{"formula": "isolated neutral Be–Ti atom pair", "case": "lowest state found, a positive value means Ti is the positive end of the dipole", "xc": "scalar-relativistic r2SCAN", "dipole at 0.07 Å internuclear separation [D]": 1.62, "dipole at 0.1 Å internuclear separation [D]": 1.44, "dipole at 0.125 Å internuclear separation [D]": 1.27, "dipole at 0.15 Å internuclear separation [D]": 1.09, "dipole at 0.2 Å internuclear separation [D]": 0.84, "dipole at 0.25 Å internuclear separation [D]": 0.68}
{"formula": "gaseous Ga(iPr-fmd)", "case": "iPr-fmd: N,N'-diisopropylformamidinato", "xc": "PBE0-D3(BJ)", "molecular dipole moment [D]": 1.87, "E_HOMO [eV]": -5.87, "calculated frontier orbital energy gap [eV]": 4.79, "ZPE [kJ mol⁻¹]": 564.0, "S°(298 K) [J/(mol K)]": 476, "harmonic ν̃ of the most intense IR band [cm⁻¹]": 1631}
{"formula": "isolated neutral Ta–Re atom pair", "case": "lowest state found, a positive value means Re is the positive end of the dipole", "xc": "scalar-relativistic r2SCAN", "dipole at 1.6 Å internuclear separation [D]": -0.91, "dipole at 1.8 Å internuclear separation [D]": -1.11, "dipole at 2 Å internuclear separation [D]": -1.38}
{"formula": "gaseous SnBr4", "case": "name: tin tetrabromide", "xc": "ωB97M-V without VV10//ωB97X-D3(BJ)", "electric dipole moment [D]": 0.01}